Calculated properties

Crystal & Space group & System & Functional & Remark & Maximum PM-phase persistent d-shell moment [μ_B] & Largest unscreened (instantaneous) d-shell local moment [μ_B] \\
\hline
CrIrZn4 & C2/m & - & PBEsol+DMFT & not the ground state & 3.665 & 3.845 \\
Mn2CuAu3 & Cmmm & +3.6% shear strain between [001] and [100] & PBEsol+DMFT & - & 3.781 & 3.875 \\